With LAK on r2SCAN geometries, we obtain for an In atom (bonded to 4 O and 1 H; to 5 O without the defect; 2.26 Å from the defect) at an O vacancy holding one H (charge -1; as H on metal; the missing O was bonded to 2 In, 1 Ga and 1 Zn; nearest metals Zn at 1.6 Å, Ga at 2.2 Å, In at 2.4 Å, Ga at 3.1 Å and In at 3.3 Å) in amorphous InGaZnO$_4$ (a-InGaZnO$_4$) (remark: such values missed their lab check, which had only other elements; a learned potential made the glass; metals trap two of the electrons, and in HSE06 such forms are almost never as stable as charge +1) a QCC C_Q for In-115 of 201 MHz.